Simulation summary

Q: What does rev-vdW-DF2 give for CH2C(O)O(ads) on Co(0001)?
A: The q_Bader(ads) is -1.09 e, the work-function difference between the surface with and without the adsorbate, one adsorbate per 0.85 nm² is -0.14 eV and the top harmonic vibrational frequency of the adsorbed species is 3019 1/cm.

Task: estimate the PBEsol + non-self-consistent spin-orbit coupling on rescaled r2SCAN geometries result for a freestanding 0.69 nm thick membrane with (110) surface orientation, made of AlPt (space group P213) (12-atomic-layer slab, Al-terminated on both sides, unrelaxed spacing of 0.65 Å to the subsurface Al/Pt layer, T = 300 K, transport along [1-10]) (remark: not checked against measurements).
Answer: ballistic conductance per unit width G/W 4.53 G₀/nm, ballistic conductance per unit cross-sectional area 0.510 ×10¹⁵ S/m², Sharvin conductance per unit area relative to the bulk value 2.55 and (σ/τ)/(σ/τ)_bulk at equal constant τ 1.93

Task: estimate the rev-vdW-DF2 result for surface decomposition of CH3NH* to CH3N* + H* on the Si termination of NbSi2(10-12) (remark: not checked against measurements).
Answer: surface reaction energy ΔE, each adsorbate in its own cell -0.18 eV

Q: What does vdW-DF2 give for acetic acid adsorbed on W(110), with half a layer of O in threefold hollows (2×1) (coverage 0.88 per nm², intact) (remark: not checked against measurements)?
A: The adsorbate binding energy E_b (more negative = stronger binding) is -0.84 eV.

Q: What does RPBE//rev-vdW-DF2 give for the loss of one CH3CH(CH2)CH3 ligand from Al(CH3CH(CH2)CH3)2(Cp)* to give Al(CH3CH(CH2)CH3)(Cp)* and CH3CH(CH2)CH3* on the Al/Ir termination of IrAl(110)?
A: The intrinsic activation energy of the surface step, from the adsorbed reactant is 0.32 eV and the apparent activation barrier, referenced to the gas-phase reactant is -0.44 eV.

Q: What does rev-vdW-DF2 + harmonic transition-state theory give for outward diffusion of B at the Ta(110) surface (1.6 B atoms/nm², from its most stable site 2.15 to 4.3 Å deep to that up to 2.15 Å deep) (remark: not checked against measurements)?
A: The decadic logarithm of the 200 °C rate coefficient in s⁻¹ is -1.1, the decadic logarithm of the 300 °C rate coefficient in s⁻¹ is 1.4 and the decadic logarithm of the 400 °C rate coefficient in s⁻¹ is 3.1.

Q: What does r2SCAN-D4//ωB97X-D3(BJ) give for MoO2I2 + NH3 → MoO(NH2)(OH)I2 (addition, gas phase) (remark: not checked against measurements)?
A: The H(products) − H(reactants) at 298 K is 17.6 kJ/mol.

Q: What does rev-vdW-DF2 give for the reaction (CH3)3CNH2* → CH3C(CH2)(CH3)NH2* + H* on Ru(0001) (remark: this method missed its lab check)?
A: The intrinsic activation energy of the surface step, from the adsorbed reactant is 0.57 eV and the apparent activation barrier, referenced to the gas-phase reactant is -0.86 eV.